Simulation summary

* BaSrO2 [#166], lanthanum dopant on a barium site: HSE06 trap level E_t − E_v (+1/0) 4.00 eV, donor ionization energy (+1/0) 0.00 eV